Task: estimate the WC result for Y2Sc2Ge2N in I4/mmm.
Answer: density of states within about 0.4 eV of the Fermi level 0.624 states/eV per atom

Task: estimate the r2SCAN+D3(BJ) result for S substituting for Te (S_{Te}) (site 3 of 3) in HfPt2Se3Te3 in Cm (substituted fraction x = 1/12).
Answer: lattice constant a 19.14 Å, lattice constant b 3.835 Å, lattice constant c 6.165 Å, mean distance from the doped site to its 3 nearest neighbours 2.414 Å and change in volume per atom -1.021 %

Task: estimate the HSEsol result for a (10-10) film of Cs2LaAgI6 (roughly 7 Å in thickness, outermost I sites occupied by Br).
Answer: electron affinity 2.01 eV

Q: What does PBEsol give for Ni6Ag2Co3CuSn4 in Cm?
A: The mean distance from Cu to its 12 nearest neighbours is 2.661 Å and the mean distance from Co to its 12 nearest neighbours is 2.662 Å.

Q: What does TM give for CsRbTeCl4Br2 in I-4m2 (remark: doubtful: it includes the strain energy of another functional's geometry)?
A: The energy of mixing from Cs2TeCl4Br2 and Rb2TeCl4Br2 in the I4/mmm structure is 1.589 meV/atom.

Task: estimate the RS-DDH result for P substituting for As (P_{As}) in Ag3AsS4 in I-42m (substituted fraction x = 1/5).
Answer: calculated widest gap near the Fermi level 1.473 eV and calculated gap between filled and empty levels 1.473 eV

Q: What does HSE06 give for neutral antisite Ge on the Sc sublattice (Ge_{Sc}) in La3Sc2Ge3 in P63/mcm (pure-element reservoirs, 32-atom supercell) (remark: doubtful: it includes the strain energy of another functional's geometry)?
A: The defect formation energy is 0.55 eV.

Q: What does r2SCAN+SOC give for YTi2Al4 in I4/mmm?
A: The energy of formation is -0.48 eV per atom.